Calculated properties

Calculations on the reaction Rh(cod)Cp(g) + 1/9 (CH3)3CNH2(g) → Rh(s) + 5/6 cod(g) + 7/6 CpH(g) + 5/18 CH3CCH(g) + 1/9 HCN(g) (cod: 1,5-cyclooctadiene) with r²SCAN+rVV10//rev-vdW-DF2 (remark: this method missed its lab check, putting depositions too far uphill) yield an electronic reaction energy of 1.50 eV, a reaction free energy with each gas at 1 bar (200 °C) of 0.23 eV, a reaction free energy with each gas at 1 bar (300 °C) of -0.01 eV and a reaction free energy with each gas at 1 bar (400 °C) of -0.25 eV. Calculations on the reaction Mo(CH2CHCH2)4(g) + NH3(g) → Mo(s) + 11/3 CH3CHCH2(g) + HCN(g) with rev-vdW-DF2 (remark: this method missed its lab check, putting depositions too far uphill) yield an electronic reaction energy of 0.16 eV, a reaction free energy with each gas at 1 bar (200 °C) of -2.72 eV, a reaction free energy with each gas at 1 bar (300 °C) of -3.28 eV and a reaction free energy with each gas at 1 bar (400 °C) of -3.82 eV.